Calculated properties

[r2SCAN meta-GGA] hexagonal Fe3Sb in P6_3/mmc: volumetric mass density = 8.36 g/cm³, energy relative to competing phases = 72 meV per atom, energy of cohesion = 4.06 eV per atom, DOS at the Fermi level = 0.46 per eV per atom